First-principles data

Compound; Symmetry; System; Functional; Remark; ω_max(Γ) [cm-1]
Hg2PbMgS4; I-42m; -; DFT-HSE06; without LO-TO splitting; 322
Cu3AuMg4; P4/mmm; -; DFT-PBEsol; without LO-TO splitting; 292
Ir2PdSi2; P-3m1; -; PET-MAD-S 1.6 (machine-learned potential); without LO-TO splitting; 335
Ti6InSn; P-6m2; -; DFT-r2SCAN; without LO-TO splitting; 273
In3AlS2Se4; Cm; lattice fixed to that of AlGa3S2Se4; DFT-PBEsol; without LO-TO splitting; 480
epsilon-SnCu3; Pmmn; (001)-plane biaxial strain: +1.6%, cell clamped out of plane; SevenNet-l3i5 (machine-learned potential); without LO-TO splitting; 192
CaRuO4; I41/a; -1% biaxial strain in the (001) plane; DFT-PBEsol; without LO-TO splitting; 824
ZnCuLaGe2; I-4m2; -; SevenNet-l3i5 (machine-learned potential); without LO-TO splitting; 200